Computed values

HSE gives an O vacancy (charge +1; the missing O was bonded to 1 In, 1 Ga and 2 Zn; nearest metals Ga at 1.8 Å, Zn at 1.9 Å, In at 2.5 Å, Zn at 2.8 Å and Ga at 3.6 Å) in amorphous phase of InGaZnO4 (3 K/ps quench) (remark: not checked against measurements; a learned potential made the glass; it may ionize in a larger cell) an energy relative to the average of the states with one more and one fewer electron (positive means this form is never stable) of 0.63 eV.